Simulation summary

| Formula | Theory | Remark | Thermodynamic threshold (T = 0 K) [eV] |
|---|---|---|---|
| gas-phase ion-pair dissociation e⁻ + Ta(O)H<sub>2</sub> → TaH<sub>2</sub>⁺ + O⁻ + e⁻ | PBE0-D3(BJ)//ωB97X-D3(BJ) | not checked against measurements | 14.39 |